Crystal  System  Functional  Remark  Result
amorphous TaN with one added Zn atom  relaxed from the largest voids, mean over sites  RPBE on r²SCAN geometries  the same calculation in r2SCAN missed its lab check; a learned potential made the glass; the glass settled further at some sites; an estimate, as the glass settled further at some sites; single hops understate the barrier to diffusion  E$_{sol}$ at the saddle point of the easiest hop, referenced to bulk Zn 2.73 eV
amorphous Ta$_2$N with one added Si atom  relaxed from the largest voids, mean over sites  DFT (r2SCAN)  this method missed its lab check; a learned potential made the glass; the glass settled further at some sites; an estimate, as the glass settled further at some sites; single hops understate the barrier to diffusion  E$_{sol}$ at the saddle point of the easiest hop, referenced to bulk Si 1.81 eV
amorphous Ir$_{45}$Ta$_{55}$ with one added Ta atom  relaxed from the largest voids, mean over sites  DFT (r2SCAN)  not checked against measurements; a learned potential made the glass; other atoms move most in some hops  E$_{sol}$ at the saddle point of the easiest hop, referenced to bulk Ta 2.14 eV
amorphous NbN with one added Zn atom  relaxed from the largest voids, mean over sites  DFT (r2SCAN)  this method missed its lab check; a learned potential made the glass; other atoms move most in some hops; an estimate, as the glass settled further at some sites; single hops understate the barrier to diffusion  E$_{sol}$ at the saddle point of the easiest hop, referenced to bulk Zn 2.68 eV